Calculated properties

compound	case	functional	remark	segregation energy from a substitutional site in bulk Ir (negative if bound) (most stable site) [eV]
P segregated at the Σ3 (111)[1-10] symmetric tilt grain boundary in fcc Ir	one solute atom per 0.77 nm²	DFT (r2SCAN)	this method missed its lab check	-0.18